Ca$_3$LaAu$_2$ (space group P2$_1$/m); r2SCAN; net magnetic moment 0.00 μB per atom
tetragonal CdGeAs$_2$(100) deposited on cubic Rb$_2$PbCl$_6$(111); r2SCAN+rVV10 with HSE06 band edges; valence offset (film less substrate) 1.92 eV; conduction offset (film less substrate) 0.0979 eV
Ia-3 Y2O3(110) on R3m RbIO3(11-20); r2SCAN+rVV10; work of separation 0.922 J/m²; shortest distance across 2.10 Å; interface dipole -0.798 eV
a-Al$_2$O$_3$ with a MnRu metal gate; r2SCAN (remark: a learned potential made the glass; this method failed a lab check: effective work function on HfO₂); effective work function 4.29 eV
rhombohedral SrCN$_2$(01$\bar{1}$2) contacted by cubic Pd(110); r2SCAN+rVV10 with HSE06 band edges (remark: this method failed a lab check: a barrier's change between two metals on one substrate); electron barrier 2.35 eV; hole barrier 2.06 eV
Y on ZnTe(110); r2SCAN; interface energy -2.12 J/m²
tetragonal BaTe$_3$(100) with a rhombohedral Ni$_3$Se$_2$(01$\bar{1}$2) overlayer; r2SCAN+rVV10; shortest distance across 2.45 Å; interface dipole -0.156 eV
P63/mmc AuSn(10-10) on P4/mmm MnGa(001); r2SCAN+rVV10; work of separation 2.43 J/m²; shortest distance across 2.66 Å
monoclinic YNbO$_4$(22$\bar{1}$) contacted by orthorhombic ZrPtGe(001); r2SCAN+rVV10 with HSE06 band edges (remark: this method failed a lab check: a barrier's change between two metals on one substrate); electron barrier 0.773 eV; hole barrier 4.41 eV
trigonal Zr$_5$Te$_6$(10$\bar{1}$1) with a cubic Pt(100) overlayer; r2SCAN+rVV10; work of separation 3.11 J/m²; shortest distance across 2.52 Å; contact potential 1.73 eV
F-43m ZnS(110) on Pnma Sr2Ge(100), fit 2; r2SCAN+rVV10 with HSE06 band edges; valence offset (film less substrate) -2.86 eV; conduction offset (film less substrate) -0.241 eV
Zn in contact with AlGaAs$_2$(110); r2SCAN; interface energy 0.740 J/m²
cubic MgO(100) with a monoclinic As$_2$Te$_3$(100) overlayer; r2SCAN+rVV10; work of separation 0.216 J/m²; shortest distance across 3.22 Å; interface dipole 0.138 eV
P4/mmm FePt(101) on R-3m Sr3P2O8(0001); r2SCAN+rVV10 (remark: this method failed a lab check: work of separation); work of separation 1.02 J/m²
monoclinic ZnV$_2$O$_6$(001) with a monoclinic SrGeO$_3$(11$\bar{1}$) overlayer; r2SCAN+rVV10; work of separation 0.955 J/m²; shortest distance across 1.87 Å; interface dipole -0.811 eV
tetragonal Ba$_2$PbO$_4$(001) with a hexagonal CdS(10$\bar{1}$0) overlayer; r2SCAN+rVV10; work of separation 0.860 J/m²; shortest distance across 2.19 Å; interface dipole 2.38 eV
monolayer WSSe (Se side down)/Ir(110) interface; r2SCAN+rVV10 with HSE06 band edges (remark: this method failed a lab check: a barrier's change between two contacts, against spectra); electron barrier 1.04 eV; hole barrier 0.893 eV
In in contact with Ge(111); r2SCAN with HSE06 band edges; electron barrier 0.715 eV; hole barrier -0.0625 eV [experimental value: In on Ge: Schottky barrier for electrons 0.64 eV (300 K, n-type)]
vertical HfSe$_2$/phosphorene heterostructure of monolayers; r2SCAN+rVV10; binding energy 16.5 meV/Å²; spacing 3.45 Å; interface dipole 0.0203 eV
monoclinic SrBiO$_3$(010) with a cubic Ag(100) overlayer; r2SCAN+rVV10; shortest distance across 2.17 Å; interface dipole -0.343 eV
hexagonal WC(10$\bar{1}$0) with a tetragonal YSi$_2$(001) overlayer; r2SCAN+rVV10; work of separation 3.60 J/m²; shortest distance across 1.90 Å; contact potential -0.897 eV
TiO$_2$(100) (P4$_2$/mnm) with a tetragonal W$_5$Si$_3$(110) overlayer; r2SCAN+rVV10 (remark: this method failed a lab check: work of separation); work of separation 1.64 J/m²
tetragonal LaSF(001) with a cubic Cu(100) overlayer; r2SCAN+rVV10; shortest distance across 2.36 Å; interface dipole 0.101 eV
tetragonal Si$_3$Ge(112) [diamond structure (110)] deposited on orthorhombic AlGaN$_2$(100) [wurtzite (11-20)]; r2SCAN+rVV10 with HSE06 band edges; valence offset (film less substrate) 2.33 eV; conduction offset (film less substrate) -1.23 eV
P63/mmc WB2(10-12) on I4/mmm Ba2SnO4(001); r2SCAN+rVV10; shortest distance across 1.44 Å; interface dipole 3.16 eV
interface between CuPd(110) and rutile-structured ZnF$_2$(110); r2SCAN+rVV10 (remark: this method failed a lab check: a work of adhesion's change between two substrates); work of separation 0.740 J/m²; work of adhesion (at most twice the metal's surface energy) 0.743 J/m²; contact angle 128 degrees
tetragonal AlInAs$_2$(100) [zincblende (110)] with a cubic Al(110) overlayer, lattice match 3; r2SCAN+rVV10 (remark: this method failed a lab check: work of separation); work of separation 0.932 J/m²
cubic MgO(100) contacted by hexagonal HfB$_2$(10$\bar{1}$1); r2SCAN+rVV10 with HSE06 band edges (remark: this method failed a lab check: a barrier's change between two metals on one substrate); electron barrier 2.94 eV; hole barrier 3.75 eV
cubic TiN(100) with a hexagonal Co(0001) overlayer; r2SCAN+rVV10; work of separation 2.47 J/m²; shortest distance across 2.03 Å; contact potential 2.18 eV
cubic La$_2$Zr$_2$O$_7$(110) with a cubic Pd(110) overlayer; r2SCAN+rVV10 (remark: this method failed a lab check: work of separation); work of separation 1.17 J/m²
rhombohedral Al$_2$O$_3$(11$\bar{2}$3) with an orthorhombic TcP$_3$(100) overlayer, lattice match 2; r2SCAN+rVV10; work of separation 1.01 J/m²; shortest distance across 1.65 Å; interface dipole 0.360 eV
cubic Si(111) with an orthorhombic Rb$_2$Se$_3$(110) overlayer; r2SCAN+rVV10; shortest distance across 2.36 Å